compound, symmetry, case, theory, Sn IS vs. CaSnO3 or SnO2 [mm/s], quadrupolar splitting for Sn [mm/s], electric field gradient V_zz at Sn [×10²¹ V/m²], Sn quadrupolar asymmetry parameter η_Q
Ca2Sn (dicalcium stannide), "Pnma, #62", Mössbauer signal from 119Sn nuclei, r2SCAN meta-GGA, 1.81, -0.19, 2.20, 0.49
Ti6Sn2Sb, "P-62m, #189", Mössbauer signal from 119Sn nuclei, r2SCAN meta-GGA, 1.71, -1.11, 13.4, 0.00